CaMn(CO3)2 (space group R-3); r2SCAN+U; distance to the next valence band of its spin: 0.00 eV
RuP<sub>3</sub>O<sub>9</sub> (space group C2/c); r2SCAN; distance to the next valence band of its spin: 0.00 eV